| Crystal | System | Theory | Remark | Result |
|---|---|---|---|---|
| amorphous Al2O3 with 7.2 OH per 100 Å² of surface | reaction O-H* + MoCl5 → O-MoCl4* + HCl at a full inhibitor layer of benzenethiol (bound by PhSH + OH* → C6H5S* + H2O; 2.7 per nm²), slab cell with a surface area of 1.11 nm² | rev-vdW-DF2//r2SCAN+rVV10 | not checked against measurements; from a constrained structure, not a true saddle; one patch of a glass that a learned potential made; the slab has a lower form | transition-state energy (relative to the separated reactants) 0.24 eV; activation barrier (from the adsorbed state) 1.72 eV; shift of the transition-state energy by the inhibitor (inhibited less uninhibited surface, each at its best site) 1.25 eV |
| gas-phase dissociative electron attachment e⁻ + ZrMeF → ZrMe⁻ + F | - | ωB97M-V//ωB97X-D3(BJ) | not checked against measurements; a ground state's spin is unsure | thermochemical threshold energy at 0 K 6.03 eV |
| near-interface H interstitial in Al2O3/Si(001) | 7.9 Å into the Si from interface 2, the lower (001) face of Si against Al2O3, bonded to 2 Si at charge +1, bonded to 1 Si at charge -1 | TASK | one site in one model; the same calculation in HSE06 missed its lab check | transition level above valence band of Si (+1/-1) 0.60 eV |
| CH2NH2* → CH2NH* + H* on the Si-terminated tetragonal WSi2(112) surface | - | r2SCAN+rVV10//rev-vdW-DF2 | not checked against measurements | reaction energy (each species adsorbed separately) -0.40 eV |